Computed values

According to HSE06, CaLiSn (I4/mmm) has a DOS near E<sub>F</sub> (about ±0.2 eV) of 0.365 states/eV per atom, a modulus of rigidity (Hill average) of 21.44 GPa, an E<sub>VRH</sub> of 53.03 GPa, a second-order elastic constant C<sub>11</sub> of 69.32 GPa, a second-order elastic constant C<sub>12</sub> of 14.25 GPa and a second-order elastic constant C<sub>13</sub> of 15.30 GPa.
At the AM05 level, Mn<sub>2</sub>GaGe (I4mm) (remark: doubtful: the result may owe much to the strain of another method's geometry) shows a DOS near E<sub>F</sub> (about ±0.2 eV) of 0.923 states/eV per atom, a mean Fermi velocity ⟨v<sub>F</sub>⟩ of 2.617 10⁵ m/s, a spin polarization near the Fermi level of -26.31 % and a largest local magnetic moment (spin contribution) of 2.857 Bohr magnetons.
According to HSE06, CdPt<sub>2</sub>In (Pmm2) has a DOS near E<sub>F</sub> (about ±0.2 eV) of 0.243 states/eV per atom and a mean Fermi velocity ⟨v<sub>F</sub>⟩ of 12.49 10⁵ m/s.
According to LAK, Ru2PtNi (Cmmm) (+2.4% biaxial strain in the (100) plane) has a DOS near E<sub>F</sub> (about ±0.2 eV) of 1.520 states/eV per atom, a mean Fermi velocity ⟨v<sub>F</sub>⟩ of 3.457 10⁵ m/s, a strain energy E<sub>s</sub> of 17.44 meV atom⁻¹ and a ⟨σ<sub>∥</sub>⟩ (tension positive) of 8.342 GPa.
At the AM05 level, Cr2InB2 (Cmmm) (+4.5% uniaxial strain along [010]) shows a DOS near E<sub>F</sub> (about ±0.2 eV) of 0.722 states/eV per atom.
At the r2SCAN level, Zr<sub>2</sub>Mg (I4/mmm) (on the lattice of Zr2Cd) shows a DOS near E<sub>F</sub> (about ±0.2 eV) of 0.911 states/eV per atom, a mean Fermi velocity ⟨v<sub>F</sub>⟩ of 3.107 10⁵ m/s, a polarization-averaged intraband plasma energy of 3.726 eV, an ab-plane unscreened plasma frequency of 4.079 eV, a c-axis Drude plasma frequency of 2.893 eV and an orientation-averaged ρλ product of 14.09 10⁻¹⁶ Ω m².
According to r2SCAN, Mg<sub>3</sub>CuAl<sub>3</sub>Si<sub>2</sub> (P-62m) has a DOS near E<sub>F</sub> (about ±0.2 eV) of 0.275 states/eV per atom.
According to LAK, BaPd<sub>2</sub>P<sub>2</sub> (P4/mmm) (on the lattice of CaPd2P2) has a DOS near E<sub>F</sub> (about ±0.2 eV) of 0.317 states/eV per atom.
According to HSE06, Zn<sub>3</sub>Al (C2/m) has a DOS near E<sub>F</sub> (about ±0.2 eV) of 0.259 states/eV per atom and a mean Fermi velocity ⟨v<sub>F</sub>⟩ of 14.52 10⁵ m/s.
At the LDA level, In<sub>2</sub>SbAlAs<sub>4</sub> (R3m) shows a DOS near E<sub>F</sub> (about ±0.2 eV) of 0.146 states/eV per atom.
At the HISS level, Sc<sub>2</sub>IrPd (P4/mmm) shows a DOS near E<sub>F</sub> (about ±0.2 eV) of 0.289 states/eV per atom and a mean Fermi velocity ⟨v<sub>F</sub>⟩ of 8.239 10⁵ m/s.
According to r2SCAN, Tl<sub>4</sub>GeBi<sub>2</sub>S (I-42m) has a DOS near E<sub>F</sub> (about ±0.2 eV) of 0.179 states/eV per atom.
According to SOGGA, AuSn<sub>2</sub> (R-3m) (+2.25% shear strain between [11-20] and [0001]) has a DOS near E<sub>F</sub> (about ±0.2 eV) of 0.489 states/eV per atom, a mean Fermi velocity ⟨v<sub>F</sub>⟩ of 9.605 10⁵ m/s, a strain energy E<sub>s</sub> of 0.595 meV atom⁻¹ and a τ of 0.284 GPa.
At the LDA level, Sn<sub>2</sub>In<sub>2</sub>STe<sub>4</sub> (P-3m1) shows a DOS near E<sub>F</sub> (about ±0.2 eV) of 0.236 states/eV per atom.
According to PBEsol, RbMoSO<sub>6</sub> (P312) has a DOS near E<sub>F</sub> (about ±0.2 eV) of 0.258 states/eV per atom and a spin polarization near the Fermi level of 11.55 %.
At the optB88-vdW level, Al<sub>2</sub>Y (I4/mmm) (on the lattice of Mg2Y) shows a DOS near E<sub>F</sub> (about ±0.2 eV) of 0.939 states/eV per atom and a mean Fermi velocity ⟨v<sub>F</sub>⟩ of 5.065 10⁵ m/s.
According to PBEsol, Ta<sub>4</sub>SbC<sub>2</sub>As (P-6m2) has a DOS near E<sub>F</sub> (about ±0.2 eV) of 0.387 states/eV per atom, a modulus of rigidity (Hill average) of 111.4 GPa, an E<sub>VRH</sub> of 284.9 GPa, a second-order elastic constant C<sub>11</sub> of 337.1 GPa, a second-order elastic constant C<sub>12</sub> of 113.9 GPa and a second-order elastic constant C<sub>13</sub> of 172.2 GPa.
At the LDA level, CSi<sub>3</sub> (Pmn2<sub>1</sub>) shows a DOS near E<sub>F</sub> (about ±0.2 eV) of 0.101 states/eV per atom.
According to BEEF-vdW, Ir5Ni (P4/mmm) (+1% biaxial strain in the (110) plane) has a DOS near E<sub>F</sub> (about ±0.2 eV) of 1.182 states/eV per atom, a strain energy E<sub>s</sub> of 4.275 meV atom⁻¹ and a ⟨σ<sub>∥</sub>⟩ (tension positive) of 4.867 GPa.
At the LDA level, ScPdNi4 (F-43m) (+3% uniaxial strain along [110], other dimensions held) shows a DOS near E<sub>F</sub> (about ±0.2 eV) of 1.222 states/eV per atom, a strain energy E<sub>s</sub> of 11.03 meV atom⁻¹ and an applied uniaxial stress (σ > 0 for tension) of 9.345 GPa.
According to OFR2, ordered Si<sub>0.5</sub>Ge<sub>0.25</sub>Sn<sub>0.25</sub> (R3m) (at 8 GPa) has a DOS near E<sub>F</sub> (about ±0.2 eV) of 0.081 states/eV per atom.
According to LDA+U+SOC, Sc3FeO (Pm-3m) has a DOS near E<sub>F</sub> (about ±0.2 eV) of 1.353 states/eV per atom, a largest local magnetic moment (spin contribution) of 3.127 Bohr magnetons and a maximum absolute m<sub>orb</sub> over all atomic sites of 0.034 Bohr magnetons.
At the vdW-DF-cx level, CoAg<sub>5</sub> (Cmmm) (remark: not the ground state) shows a DOS near E<sub>F</sub> (about ±0.2 eV) of 0.968 states/eV per atom, a spin polarization near the Fermi level of -71.76 % and a largest local magnetic moment (spin contribution) of 1.697 Bohr magnetons.
According to BEEF-vdW, TiMoReS<sub>6</sub> (Cm) (at 1.5 GPa) has a DOS near E<sub>F</sub> (about ±0.2 eV) of 0.204 states/eV per atom.